Computed values

Li2Cs2SiTe4 (space group P-1) by r2SCAN+rVV10 → occupied Te 5p band center relative to the valence band maximum -1.48 eV
BiLa2Rb3Te6 (space group C2/m) by r2SCAN+rVV10 → occupied Bi 6s band center relative to the valence band maximum -10.16 eV, Bi 6p PDOS per atom integrated over occupied states 2.4, Te 5s PDOS per atom integrated over occupied states 1.8, occupied Te 5s band center relative to the valence band maximum -9.51 eV, Te 5p PDOS per atom integrated over occupied states 4.8, occupied Te 5p band center relative to the valence band maximum -1.05 eV
Cd5PbCl12 (space group C2/m) by r2SCAN+rVV10 → occupied Cl 3p band center relative to the valence band maximum -1.99 eV
Cs4GeTe6 (space group P21/c) by r2SCAN+rVV10 → occupied Te 5s band center relative to the valence band maximum -10.30 eV, Te 5p PDOS per atom integrated over occupied states 4.6, occupied Te 5p band center relative to the valence band maximum -1.65 eV
La3SI7 (space group P3m1) by r2SCAN+rVV10 → occupied I 5p band center relative to the valence band maximum -1.13 eV
GaInZn2Cl6 (space group C2/c) by r2SCAN+rVV10 → occupied Ga 4s band center relative to the valence band maximum -2.67 eV, Ga 4p PDOS per atom integrated over occupied states 0.7, Cl 3p PDOS per atom integrated over occupied states 5.6, occupied Cl 3p band center relative to the valence band maximum -2.27 eV
AuYCaTe3 (space group Pnma) by r2SCAN+rVV10 → occupied Te 5p band center relative to the valence band maximum -2.64 eV
ordered CeBr0.5Cl2.5 (space group Pm) by r2SCAN+U → occupied Cl 3p band center relative to the valence band maximum -2.83 eV